Simulation summary

According to r²SCAN, YIrIn5 (space group P4/mmm) has a shortest Ir–In bond length of 2.75 Å, a smallest indium–indium separation d_min of 2.96 Å and a shortest Y–In bond length of 3.23 Å. At the r²SCAN level, Co2ZnAl (space group P4/mmm) shows a shortest Co–Al bond length of 2.47 Å and a shortest Co–Zn bond length of 2.47 Å.